compound  case  theory  remark  Et − Ev (+6/+5), a-InGaZnO₄ [eV]
O vacancy–NH complex near the amorphous SiO₂/amorphous InGaZnO₄ interface (model 2)  1.3 Å deep in a-InGaZnO₄, measured from interface 2  TASK  one site in one model; the glass itself may hold the carrier; the passivant doesn't stay bonded at the defect; the defect moves or rebonds away from this site; includes a wider rearrangement of the stack; an unsure charge correction; the same calculation in HSE06 missed its lab check  0.76